First-principles data

According to DFT-r2SCAN, SnSi5C6 (space group Pmm2, No. 25) has a volume of 11.1 Å³ per atom.

At the DFT-PBEsol level, AlB4N5 (space group R3m, No. 160) (-0.5% biaxial strain in the (0001) plane) shows a volume of 6.7 Å³ per atom.

At the DFT-r2SCAN level, CsHI2 (space group I4/mcm, No. 140) shows a volume of 42.9 Å³ per atom.

According to DFT-r2SCAN, Ca4S3Se (space group P4/mmm, No. 123) has a volume of 24.0 Å³ per atom.